compound; symmetry; system; theory; remark; result; observed
PbSn2Se3; P-3m1; (11-20) facet, slab thickness = 4.2 Å; DFT-PBEsol; -; "mean distance to the nearest neighbour 2.748 Å; distance between the film's outermost nuclei 2.143 Å; shortest distance between two atoms 2.731 Å"; -
PtPdGeSi; Pmn2_1; -; MACE-MPA-0 (machine-learned potential); -; volume 15.7 Å³ per atom; -
Sc4Al3N7; Immm; C_N (next to 6 Al), with 7.14% carbon; DFT-PBEsol; doubtful; "net spin moment of the cell 0.153 μB; largest spin moment on one atom 0.046 μB"; -
V2Mn; P-3m1; (0001) facet, slab thickness = 7.8 Å; DFT-PBE; doubtful; work function 3.84 eV; -
In6P4SbAs; Cm; -; DFT-PBEsol; -; formation energy -0.16 eV per atom; -
TiVSi4; Amm2; (010) surface, 5.2 Å film; revPBE; -; surface energy 1.84 J/m²; -
TaZrS4; P2/m; neutral Ta_Zr, periodic cell with 24 atoms; PBE+rVV10L; -; density of states within about 0.4 eV of the Fermi level 0.403 states/eV per atom; -
ordered Zr0.5Ti0.5Si; Pmc2_1; (010) facet, slab thickness = 15.5 Å; DFT-PBE; -; surface energy 2.27 J/m²; -
MgV2O6; C2/m; (010) facet, slab thickness = 5.2 Å; BLYP; -; electron affinity 4.84 eV; -
Mg2Hg2SeS3; Fmm2; Br substituting for S (site 1 of 2), 1 in 12; DFT-r2SCAN; -; substitution energy 0.46 eV; -
Co2NiSi6; P-3m1; (11-20) facet, slab thickness = 5.7 Å; DFT-PBE; -; density of states within about 0.2 eV of the Fermi level 0.539 states/eV per atom; -
LiInTaNbN4; F222; -; DFT-r2SCAN; doubtful: it includes the strain energy of another functional's geometry; energy of mixing from LiInTa2N4 and LiInNb2N4 in the I-4m2 structure -7.765 meV/atom; -
Zn2CdHg3Te6; Cm; (010) facet, slab thickness = 20.1 Å; DFT-HSE06; -; ionization energy 5.42 eV; -
C49 ZrSi2; -; (001) facet, slab thickness = 5.5 Å; DFT-PBEsol; -; "mean distance to the nearest neighbour 2.528 Å; distance between the film's outermost nuclei 3.808 Å; shortest distance between two atoms 2.373 Å"; -
B2 SiCo; -; -; DFT-PBE; -; "lattice constant a 2.785 Å; density 6.691 g/cm³; mean distance to the nearest neighbour 2.412 Å; shortest distance between two atoms 2.412 Å"; SiCo (B20, P213): density 6.5 g/cm³
InTe; P-6m2; nanosheet, 1L; r2SCAN+D3(BJ); -; hole mass (harmonic mean over directions) 3.291 m_e; -